crystal & symmetry & system & method & remark & result \\
\hline
NiB2 & Pmmn & - & HSE06 hybrid DFT & - & atomic volume 7.8 Å³/atom \\
Zr3Ni2Ga & P4/mmm, #123 & - & HSE06 hybrid DFT & without LO-TO splitting & highest Γ-point phonon frequency 212 cm^-1 \\
Pb3SnSe3Te & R3m, #160 & - & r2SCAN meta-GGA & without LO-TO splitting & highest Γ-point phonon frequency 150 cm^-1 \\
InGa6P7 & Imm2, #44 & - & HSE06 hybrid DFT & - & calculated smallest direct gap 2.189 eV \\
L10 VIr & P4/mmm & +5.4% shear strain between [110] and [001] & PBEsol+D3(BJ)-ATM & without LO-TO splitting & highest Γ-point phonon frequency 275 cm^-1 \\
LaPt5Al2 & I4/mmm, #139 & - & r2SCAN meta-GGA & - & density of states within about 0.2 eV of the Fermi energy 0.270 states/eV per atom; Voigt–Reuss–Hill shear modulus 44.78 GPa; Young's modulus (Voigt–Reuss–Hill average) 123.2 GPa; elastic constant C11 237.5 GPa; elastic constant C12 135.5 GPa; elastic constant C13 133.5 GPa \\
SrYAg2 & P4/mmm, #123 & - & optB88-vdW & - & product of resistivity and electron mean free path along the c direction 13.70 10⁻¹⁶ Ω m² \\
HfMg5 & P2/m, #10 & - & optB86b-vdW & - & calculated bandgap 0.00 eV \\